DFT results

GaS (space group R3̄m), neutral gallium vacancy defect, 52-atom simulation cell, +2.4% equibiaxial strain parallel to (0001) by PBE+D3(BJ) → mean outward relaxation of the nearest neighbours around the defect -0.597 Å, greatest distance moved by any host atom 1.198 Å
In2Ga3Sb5 (space group Cm), neutral In vacancy (site 2 of 2), 30-atom cell by PBE → mean outward relaxation of the nearest neighbours around the defect -0.476 Å, greatest distance moved by any host atom 0.546 Å
FeCsSe₂ (space group Immm), neutral cesium vacancy defect, 32-atom supercell by PBE → mean outward relaxation of the nearest neighbours around the defect -0.036 Å, greatest distance moved by any host atom 0.568 Å
beta-MnO₂ (space group P4₂/mnm), neutral manganese vacancy defect, 24-atom supercell by PBEsol → mean outward relaxation of the nearest neighbours around the defect 0.124 Å, greatest distance moved by any host atom 0.176 Å
AlGa₅P₃As₃ (space group Pm), neutral phosphorus vacancy defect (site 1 of 3), 24-atom supercell by PBE → mean outward relaxation of the nearest neighbours around the defect -0.206 Å, greatest distance moved by any host atom 0.468 Å
C14 HfAl2 (space group P63/mmc), neutral Al-on-Hf antisite, 36-atom cell by r2SCAN → mean outward relaxation of the nearest neighbours around the defect 0.006 Å, greatest distance moved by any host atom 0.086 Å
WP (space group P6̄m2), neutral tungsten vacancy defect, 36-atom supercell by PBE → mean outward relaxation of the nearest neighbours around the defect -0.060 Å, greatest distance moved by any host atom 0.065 Å
ordered Sn₀.₅Ge₀.₂₅Si₀.₂₅ (space group P3m1), neutral silicon-on-germanium antisite, 36-atom supercell by PBE → mean outward relaxation of the nearest neighbours around the defect -0.063 Å, greatest distance moved by any host atom 0.068 Å
ordered Ba₀.₇₅Ca₀.₂₅H₂ (space group Pm3̄m), neutral calcium-on-barium antisite, 48-atom supercell by PBE → mean outward relaxation of the nearest neighbours around the defect -0.198 Å, greatest distance moved by any host atom 0.201 Å
IrRu₂Nb (space group P4/mmm), neutral iridium vacancy defect, 32-atom supercell by PBEsol → mean outward relaxation of the nearest neighbours around the defect -0.021 Å, greatest distance moved by any host atom 0.042 Å
BC2N (space group Pmm2), neutral N-on-B antisite, 32-atom cell by PBEsol → mean outward relaxation of the nearest neighbours around the defect 0.092 Å, greatest distance moved by any host atom 0.176 Å
Zn₃HgSe₂Te₂ (space group Pmm2), neutral zinc vacancy defect (site 3 of 3), 32-atom supercell by PBEsol → mean outward relaxation of the nearest neighbours around the defect -0.169 Å, greatest distance moved by any host atom 0.259 Å